First-principles data

HSE06 gives Ag1 Br6 Np1 in C2/m, no. 12 a calculated band gap of 0.85 eV. r2SCAN predicts that Rh4Pd2In2C in P4/mmm has an absorption cross section per unit volume of a small sphere in water from 400 to 700 nm of 18 μm²/μm³ and an absorption cross section per unit volume of a small sphere in water from 700 to 1350 nm of 3.6 μm²/μm³. r2SCAN+rVV10 predicts that Br6 Sc1 U1 in C2/m, no. 12 has a shortest Sc–Br bond length of 2.65 Å and a shortest U–Br bond length of 2.88 Å. r2SCAN+rVV10 predicts that As3 H5 O10 in P-1, no. 2 has a conduction-band effective mass at 8° from [1−1−1] of 0.49 m0, a conduction-band effective mass at 22° from [101] of 0.57 m0 and a conduction-band effective mass at 17° from [110] of 0.59 m0.